| Crystal | Space group | Case | Functional | Remark | Isotropic ¹⁷O hyperfine coupling a [MHz] | Axial ¹⁷O hyperfine coupling b (A∥ = a + 2b) [MHz] |
|---|---|---|---|---|---|---|
| monoclinic HfO2 | P21/c | Ca on Hf's site next to Nb on Hf's site, charge 0, spin 1/2, about C1 symmetry, nucleus: O with 2 Hf at 2.09 to 2.21 Å and 1 Ca at 2.27 Å, with the most spin | r²SCAN on HSE06 geometries | this charge is never the stable one; in a test radical the isotropic part was over 25% off the all-electron value | -85.0 | -110 |